DFT results

## ordered W0.5Mo0.5S1.5Te0.5 (No. 11)
r²SCAN results
hole effective mass (harmonic mean over directions): 0.980 m_e

## TaLi3O4 (No. 31), +0.5% axial strain in the [001] direction
PBE results
remark: doubtful
hole effective mass (harmonic mean over directions): 3.247 m_e